Simulation summary

r²SCAN gives NaScBi2O6 [R3] (remark: without LO-TO splitting) a highest zone-center phonon of 565 cm⁻¹.
HSEsol gives Fe3CoB2 [Fmm2] a density of states within about 0.4 eV of the Fermi level of 0.308 states/eV per atom, a spin polarisation near the Fermi level of -20.93 %, a largest spin moment on one atom of 3.008 μB and an energy of mixing from Fe2B and Co2B in the I4/mcm structure of -10.35 meV/atom.
r2SCAN+D3(BJ) predicts that H2InCl5 [P1] (remark: without LO-TO splitting) has a highest zone-center phonon of 2746 cm⁻¹.
r²SCAN predicts that Nb3Ru [P4/mmm] has a bulk modulus of 215 GPa.
PBEsol predicts that MgTiCuZn [F-43m] has a bulk modulus of 103 GPa.
GW (G0W0 from r2SCAN) predicts that ordered Ag2ZnSiSe1.5S2.5 [P1] (+4.5% uniaxial deformation along [100]) has a calculated smallest direct gap of 2.456 eV.
r2SCAN+D3(BJ) predicts that Hf2SnS3Se3 [P3m1] (under biaxial strain of -1.5% in the (0001) plane) has a strain normal to the (0001) plane of 0.774 %.
PBEsol gives LiO [P-62m] a lowest optical phonon at the zone centre (negative if imaginary) of 110.0 cm⁻¹, a mean lattice thermal conductivity at 300 K of 7.074 W/(m K), a lattice thermal conductivity across the c axis at 300 K of 6.239 W/(m K), a lattice thermal conductivity along the c axis at 300 K of 8.744 W/(m K) and a mean lattice thermal conductivity at 300 K with a single isotope of each element of 7.103 W/(m K).
PBEsol gives AlTaO4 [Cmmm] (remark: without LO-TO splitting) a highest zone-center phonon of 841 cm⁻¹.
HISS+SOC gives SrPdCu4 [P-6m2] a calculated band gap of 0.00 eV.
HISS predicts that ordered Cd0.25Hg0.75S0.25Te0.75 [Amm2] has a volume of 32.1 Å³ per atom.
r²SCAN gives SrPtWO6 [P312] (remark: without LO-TO splitting) a highest zone-center phonon of 766 cm⁻¹.